First-principles data

With r2SCAN+U, we obtain for triclinic Co5Ba6O15 (P1) a mean Ba Bader volume of 22.7 Å^3, a mean Co Bader volume of 7.4 Å^3 and a mean O Bader volume of 12.9 Å^3.